Simulation summary

Within rev-vdW-DF2, Ni(CH2CHCH2)2 on the Ni/Si-terminated (111) surface of NiSi at an initial CH3 coverage of 5.2 nm⁻² (1.16 nm² surface supercell) is found to have a longest Ni-C bond length in the adsorbate of 2.01 Å and a longest C-C bond length in the adsorbate of 1.42 Å.